Task: estimate the PBEsol result for Sr3PtSn3 in P-1.
Answer: DOS within ~0.4 eV of E_F 0.449 states/eV per atom

Task: estimate the HSE06 result for an I atom occupying a Te lattice site in AuSbTe2 in Cmmm (sublattice concentration 1/16).
Answer: DOS within ~0.4 eV of E_F 0.374 states/eV per atom

Task: estimate the r2SCAN+SOC result for Y2Al3Si2 in C2/m.
Answer: DOS within ~0.4 eV of E_F 0.272 states/eV per atom

Task: estimate the PBEsol result for a neutral Ga interstitial in Sr2MnGaO5 in Ima2 (36-atom cell).
Answer: DOS within ~0.4 eV of E_F 0.085 states/eV per atom, spin polarization around the Fermi energy 14.67 %, total magnetic moment per cell 16.99 Bohr magnetons and largest local spin magnetic moment μ_spin 3.472 Bohr magnetons